DFT results

Formula, Space group, Theory, Remark, Debye temperature from elastic wave velocities [K]
InAl2GaN2Sb2, Pm, DFT-PBEsol, -, 298.3
tetragonal WIrO4, "I41md, No. 109", MACE-MPA-0 (machine-learned potential), -, 393.2
monoclinic HfCu2Ba2Se5, "C2/m, No. 12", MACE-MPA-0 (machine-learned potential), -, 210.1
monoclinic BiY2SbS6, "Pm, No. 6", PET-OMAD-S (machine-learned potential), -, 281.6
monoclinic Pt2Sn2S2Te5Se, "Cm, No. 8", DFT-r2SCAN, doubtful: it relaxed to a cell whose proportions differ from the given one's by over 8%, 166.4
SrGa3, R-3m, DFT-PBEsol, -, 227.8
trigonal Ga2In3ScN6, "P3m1, No. 156", DFT-PBEsol, -, 433.9
ZrPtPd2, Cmcm, DFT-PBEsol, -, 339.6
CdIn2GeO6, R-3, DFT-PBEsol, -, 435.8
monoclinic YInSc2N4, "P2/m, No. 10", DFT (LDA), -, 675.6
LaScAsTe, R3m, DFT-PBEsol, -, 288.9
monoclinic PbHgSn4S2Te4, "Cm, No. 8", DFT-r2SCAN, -, 144.1
Y2ZrNiCu2Al3, Amm2, DFT-PBEsol, -, 333.0
orthorhombic Nb2Mo2CN3, "Pmm2, No. 25", DFT-PBEsol, -, 799.2
tetragonal V2InLuO8, "I-4, No. 82", BEEF-vdW, -, 406.1
monoclinic Al2CdGeSbAs3, "Cm, No. 8", PET-OMat-S (machine-learned potential), -, 280.8